Calculated properties

Ru₂Al₃ [I4/mmm], 0.2 at.% Ru-rich by RPBE + transition-state theory with r2SCAN vibrations (remark: the same calculation in r2SCAN missed its lab check on diffusion in compounds; a lower path may exist; uses lower magnetic states in which it wasn't relaxed) => activation energy for net-transport (non-tracer) diffusion of Ru along the c axis at 300 °C 3.12 eV, log10 of the mass-transport (non-tracer) diffusion coefficient of Ru along the c axis in cm²/s at 100 °C -43.8, log10 of the mass-transport (non-tracer) diffusion coefficient of Ru along the c axis in cm²/s at 300 °C -29.0, log10 of the mass-transport (non-tracer) diffusion coefficient of Ru along the c axis in cm²/s at 400 °C -25.0